DFT results

Compound & Space group & Case & Theory & Remark & Result \\
\hline
(2×1)-reconstructed Si(100) surface with each dimer atom capped by a single H & - & etch step (*Si)2(*SiH)SiH + Br(g) → (*Si)2(*SiH)Si• + HBr(g) (Br• taking H), 1.18 nm² cell & r²SCAN+rVV10 & its k-points omit Γ, so the gap may be too wide & slab HOMO energy vs. vacuum before the reaction step -5.26 eV; lowest unoccupied level of the slab relative to the vacuum level before reaction -3.56 eV; vacuum-aligned highest occupied level of the product slab, free of gaseous products -5.10 eV; vacuum-aligned lowest unoccupied level of the product slab, free of gaseous products -3.97 eV \\
H/Cu(111) at a coverage of 9.1 atoms/nm² & - & recoil ejection of Cu from the surface, kick along the outward normal to the Cu atom, which has 9 Cu-Cu and 2 Cu-H bonds to the surface and lies 0.93 Å below the highest atom, 0.66 nm² cell at 0 K, one trajectory after a recoil of 5.27 eV & r²SCAN molecular dynamics & - & largest force drawing Cu back toward the surface 2.20 eV/Å; height of the Cu atom above its initial position when the force peaks 2.71 Å; off-normal flight angle at the point of Cu escape 3 degrees; lateral KE of the ejected Cu as it comes clear 0.00 eV; Ek(slab) when the Cu gets clear of the surface 0.15 eV; greatest atomic displacement in the substrate at the instant the recoiling Cu escapes 0.30 Å \\
(0001)-oriented α-Al2O3 with a hydroxylated surface (15.3 bridging OH sites/nm²) & - & band of the Mo-F stretch of F bonded to Mo (mixed with the Al-O stretch of OH bonded to two Al; the lower in wavenumber of 2 such; one mode per cell) at the reacting site before the step O-H* + O-MoF5* → (O)2MoF4* + HF (earlier: MoF6 binds at O-H and loses F as HF), 1.4 nm² cell & rev-vdW-DF2 & such values missed their lab check in r2SCAN+rVV10; less sure, as it couples to atoms that were held & vibrational frequency in the harmonic approximation 557 cm^-1 \\
Ru2Al3 & I4/mmm & In migration by the vacancy mechanism, on Al's site, paired with a vacancy of Al & PBEsol on r²SCAN geometries & the same calculation in r2SCAN missed its lab check; an upper bound & extrinsic diffusion activation energy (fixed vacancy concentration) 1.06 eV \\
amorphous gallium zinc oxide with an atomic Ga:Zn ratio of 2:1 & - & O atom (neighbours Ga at 1.92 Å (which has 4 O), Ga at 1.98 Å (3 O), Ga at 2.03 Å (5 O), Zn at 2.18 Å (4 O); 2.8 Å from the defect) at interstitial H (charge -1; as H on metal; nearest metals Ga at 1.5 Å, Ga at 3.3 Å, Zn at 3.3 Å, Ga at 3.3 Å and Ga at 3.4 Å) & r²SCAN ΔSCF & not checked against measurements; a learned potential made the glass; usually not the lowest form at this charge; includes a lasting rearrangement of the glass; without the cell's charged background, about 0.2 eV higher per unit of positive charge & O 1s XPS binding energy shift vs. the mean over O atoms in the defect-free film 0.73 eV \\
amorphous In-Ga-Zn-O (In:Ga:Zn = 3:2:1) & - & In atom (neighbours O at 2.05, 2.22, 2.24, 2.38 and 2.42 Å; H at 1.80 Å; nearest metal Zn at 2.86 Å; 1.8 Å from the defect) at interstitial H (charge -1; as H on metal; nearest metals In at 1.8 Å, Ga at 2.4 Å, Ga at 2.9 Å, In at 2.9 Å and Zn at 3.0 Å) & r²SCAN ΔSCF & not checked against measurements; a learned potential made the glass; usually not the lowest form at this charge; without the cell's charged background, about 0.2 eV higher per unit of positive charge & In 3d XPS binding energy shift vs. the mean over In atoms in the defect-free film 0.09 eV \\
a Ga vacancy near the interface of pseudomorphic Al0.25Ga0.75N on GaN(0001) & - & 4.2 Å into the GaN from interface 2, the N face, (000-1), of GaN against Al0.25Ga0.75N, at a site bonded to 4 N & HISS & one site in one model; a metastable level in HSE06; the defect moves or rebonds away from this site; includes a wider rearrangement of the stack; the same calculation in HSE06 missed its lab check & Et − Ev (+3/+2), GaN 1.54 eV \\
orthorhombic molybdenum trioxide & - & B_Mo center, with the pure elements as reservoirs & hybrid DFT (HSE06) & a hybrid suits this metal reservoir poorly; not checked against measurements & energy of defect formation with the Fermi level at the gap centre 3.24 eV; lowest-formation-energy charge state at midgap 1 e; formation energy in the +2 charge state with the Fermi level at the valence band maximum 0.87 eV; formation energy in the +1 charge state with the Fermi level at the valence band maximum 1.48 eV; formation energy in the 0 charge state with the Fermi level at the valence band maximum 3.76 eV; formation energy in the -1 charge state with the Fermi level at the valence band maximum 6.54 eV \\
gas-phase dissociative ionization e⁻ + Pt(CO)3(NMe3) → Pt(CO)3⁺ + NMe3 + 2 e⁻ & - & - & B2GP-PLYP-D3(BJ)//ωB97X-D3(BJ) & not checked against measurements & reaction threshold energy from thermochemistry at 0 K 9.21 eV \\
amorphous Al2O3 layer between (001)-oriented TaN electrodes & - & O atom (bonded to 3 Al at 1.74 to 1.90 Å; 3.6 Å into the amorphous Al2O3 from the electrode's outer plane) in a stack & PBEsol ΔSCF on r²SCAN geometries & atoms' shifts narrowly missed their lab check; one small model of the interface; the stack has a lower, rebuilt form; the oxide's binding energies are probably too high & Fermi-level-referenced O 1s binding energy (calibrated with one measured line) 532.31 eV \\
β-Si3N4 & P63/m & Ge on Si's site next to Ti on Si's site, charge 0, atom: Ti with 4 N at 1.87 to 1.89 Å, part of the defect & HSE06 ΔSCF on r²SCAN geometries & such values missed their lab check, which had only other elements & Ti 2p XPS chemical shift vs. Ti on the Si site (q = 0) -0.05 eV \\
Al2Ti & Cmmm & randomly placed Ti atoms on Al sites, 6.2 per 100 lattice sites, or 9% of the Al sites, begun with parallel moments, atoms at rest, averaged over directions, two spin channels in parallel & r²SCAN + Kubo-Greenwood on PBEsol geometries & spin mixing could raise it; this functional tends to overestimate metals' moments; relaxed without spin & ρ0 133 uOhm cm; ratio of residual resistivity ρ0 to defect content 21 μΩ cm per % of sites \\
amorphous In-Ga-Zn-O (In:Ga:Zn = 1:1:2) & - & O atom (bonded to 2 In and 2 Zn; 3.31 Å from the defect) at interstitial H (charge -1; as a hydroxyl; nearest metals Zn at 2.5 Å, Zn at 2.5 Å, Zn at 2.7 Å, Ga at 2.8 Å and In at 3.1 Å) & DFT (r2SCAN) & not checked against measurements; a learned potential made the glass; it may ionize in a larger cell; metals trap two of the electrons, and in HSE06 such forms are almost never as stable as charge +1; includes a lasting rearrangement of the glass; without the cell's charged background, about 0.2 eV higher per unit of positive charge; with the core hole its sign may differ & initial-state oxygen 1s core-electron binding energy minus its mean value in the film without defects 0.00 eV; initial-state O 1s core-level binding energy shift relative to the same atom in the defect-free structure -0.03 eV \\
CH3* on Al/Sc-terminated Al3Sc(111) precovered with 8.6 Cl*/nm² & - & 1.16 nm² cell & optB88-vdW//rev-vdW-DF2 & the same calculation in rev-vdW-DF2 missed its lab check on clean surfaces & energy of adsorption (negative = exothermic) -1.90 eV; coverage-induced change in adsorption energy from the clean surface (positive if weaker) 0.24 eV \\
tungsten & Im-3m & ordered Cu-for-W substitution (1 per 16 W sites), neutral W15Cu cell of symmetry Pm-3m, in tension along [100], other stresses relaxed & DFT (r2SCAN) & - & spacing of the W-W neighbours stretched most by the load at 0% strain in tension 3.154 Å; spacing of the W-W neighbours stretched most by the load at 1% strain in tension 3.188 Å; spacing of the W-W neighbours stretched most by the load at 2.5% strain in tension 3.241 Å; spacing of the W-W neighbours stretched most by the load at 5% strain in tension 3.329 Å; spacing of the W-W neighbours stretched most by the load at 7.5% strain in tension 3.417 Å; spacing of the W-W neighbours stretched most by the load at 10% strain in tension 3.503 Å \\
gas-phase dissociative ionization e⁻ + BMe2(CH2Ph) → BMe2⁺ + CH2Ph + 2 e⁻ & - & - & PBE0-D3(BJ)//ωB97X-D3(BJ) & not checked against measurements & reaction threshold energy from thermochemistry at 0 K 9.82 eV \\
gaseous CrCp(CO)2(NO)⁻ & - & anion of: dicarbonyl(cyclopentadienyl)(nitrosyl)chromium & ωB97M-V//ωB97X-D3(BJ) & spin-contaminated & multiplicity of the electronic ground state 2 \\
ordered Hf0.5Zr0.5O2 & Pc & (H_i–Ga_Hf) defect complex, polar orthorhombic phase, Hf and Zr in alternate (001) planes, charge -1, spin 1/2, about C1 symmetry, nucleus: O with 1 Hf at 1.98 Å and 1 Zr at 2.04 Å, 2.47 Å from the atom with the most spin & hybrid DFT (HSE06) & this charge is never the stable one & Fermi contact hyperfine coupling a_iso of ¹⁷O -44.5 MHz; ¹⁷O anisotropic hfi parameter (A∥ − a)/2 -5.41 MHz; CQ(¹⁷O) 1.29 MHz; EFG asymmetry (Vxx − Vyy)/Vzz 0.84; spin density integrated over the atom's Voronoi cell 0.043 electrons; s-orbital spin population in the atom's PAW sphere 0.005 electrons \\
gas-phase proton-transfer reaction Ti(CH3O)3I + CH3OH → Ti(CH3O)4 + HI & - & - & r²SCAN-D4//ωB97X-D3(BJ) & the same calculation in ωB97M-V missed its lab check on transition metals' reaction enthalpies & enthalpy of reaction at 298 K 24.9 kJ/mol \\
amorphous In-Ga oxide (In:Ga = 1:5) & - & O atom (bonded to 3 Ga; 3.34 Å from the defect) at an O vacancy with one H 2.9 Å away (charge -1; as H on metal; the missing O was bonded to 4 Ga; the metals nearest to the vacant site are Ga at 1.4 Å, Ga at 1.5 Å, Ga at 2.4 Å, Ga at 3.5 Å and Ga at 3.8 Å) & DFT (r2SCAN) & such values missed their lab check; a learned potential made the glass; metals trap two of the electrons, and in HSE06 such forms are almost never as stable as charge +1 & NQCC C_Q for ¹⁷O 6.73 MHz; electric-field-gradient (EFG) asymmetry η 0.20 \\
a-TiO2 & - & reaction Ti-O + H2S → Ti-SH + H-O of one molecule with one Ti-O bond, at one 1.96 Å bond picked as typical, with the attacked Ti bonded to 6 O, and the leaving O to 3 Ti at angles of 99° and 102° to the bond, in the product & r²SCAN+rVV10 & a learned potential made the glass; other bonds change too; the attacked bond doesn't fully break & Bader charge on the attacked Ti atom 2.28 e; QTAIM charge of the leaving O atom -1.28 e; Bader charge on the S atom of the molecule -0.47 e; partial charge (Bader) on the transferred H 0.66 e \\
reaction Ru(C6H6)(tmm)* → Ru(C6H6)* + tmm* on Ru(0001) precovered with 7.5 CO per nm² & - & 1.59 nm² cell, tmm: trimethylenemethane & harmonic transition-state theory on RPBE//rev-vdW-DF2 & the path may rise further; only an estimate, as no saddle converged; may be too fast, as any rise to the separated fragments isn't counted & log10 of the reactive sticking coefficient at 300 °C, neglecting site blocking by the layer -61.1 \\
ordered In0.75Al0.25As & P-43m & Bi_In center, an ordered alloy & hybrid DFT (HSE06) & - & zero-phonon line energy E_ZPL for capture of a hole by the defect with charge 0 0.73 eV; lattice relaxation energy for hole capture by the 0 charge state 0.12 eV; avg. phonon energy (h⁺ capture at q = 0) 27 meV; Huang–Rhys factor (lower bound) for hole capture in the 0 charge state 4.5; classical nonradiative hole-trapping barrier (defect charge 0 before capture) 0.76 eV; peak emission energy Eem for hole capture at charge 0 (if radiative) 0.61 eV \\
the reaction CH3NC(CH2)N* → CH3NC(CH)N* + H* on Al/Cu-terminated θ-CuAl2(101) & - & - & rev-vdW-DF2 & this method missed its lab check & Ea from the adsorbed reactant 1.04 eV \\